DFT results

| compound | case | theory | remark | result |
|---|---|---|---|---|
| adsorbed OOH on Rh(111) | - | RPBE//rev-vdW-DF2 | the same calculation in rev-vdW-DF2 missed its lab check; a bond is so stretched that an adsorbate may be little more than its pieces; some starts fell apart, so it may be short-lived | formation energy ΔE_f with respect to gaseous H2O and H2 3.69 eV |
| Al(N(CH3)2) on the Al/Rh-terminated RhAl(110) surface | - | RPBE//rev-vdW-DF2 | the same calculation in rev-vdW-DF2 missed its lab check | formation energy w.r.t. Al(s) + CH4(g) + NH3(g) + H2(g) 0.76 eV |
| adsorbed Mo(OH) on Si-terminated Mo3Si(110) | - | r2SCAN+rVV10//rev-vdW-DF2 | the same calculation in rev-vdW-DF2 missed its lab check | energy of formation from Mo(s), H2O(g) and H2(g) -0.13 eV |
| CCHCHCHCHCH ring adsorbed on the silicon-terminated (210) face of TiSi (axes ordered b < c < a) | - | RPBE//rev-vdW-DF2 | the same calculation in rev-vdW-DF2 missed its lab check | formation energy ΔE_f with respect to gaseous CH4 and H2 7.88 eV |
| adsorbed CH3CH2CH2CH2 on Mo(110) | - | optB88-vdW//rev-vdW-DF2 | the same calculation in rev-vdW-DF2 missed its lab check | formation energy ΔE_f with respect to gaseous CH4 and H2 1.49 eV |
| O at an interstitial site in amorphous In-Ga-Zn oxide (In:Ga:Zn = 1:2:1 at. ratio) | at a site where it rests at charge 0 as a peroxide ion, with O bonded to In at 2.14 Å, In at 2.20 Å, and O bonded to Zn at 2.01 Å, Zn at 2.21 Å, In at 2.25 Å, Fermi level at the conduction band minimum, against ½O2 | HISS | a learned potential made the glass; not checked against measurements, and a related check on crystals missed; a single hole may be bound too weakly; one site in one model | E_f (q = -1) 0.09 eV |
| adsorbed SiCH3 on W(110) | - | RPBE//rev-vdW-DF2 | the same calculation in rev-vdW-DF2 missed its lab check | ΔE_form with CH4, SiH4 and H2 gases as the energy reference -1.12 eV |
| adsorbed CH on Ru(0001) with preadsorbed O at 3.9 atoms/nm² | 1.02 nm² cell | RPBE//rev-vdW-DF2 | the same calculation in rev-vdW-DF2 missed its lab check on clean surfaces | formation energy ΔE_f with respect to gaseous CH4 and H2 1.36 eV; coverage-induced change in adsorption energy from the clean surface (positive if weaker) 0.50 eV |